DFT results

Compound & Space group & Case & Theory & (001) out-of-plane strain [%] \\
\hline
CrRh$_4$ & I4/m, no. 87 & -2% biaxial strain parallel to (001) & r2SCAN & 1.898 \\
HgAl2Po4 & I-4 & +3% biaxial strain in the (001) plane & HSE06 & -3.466 \\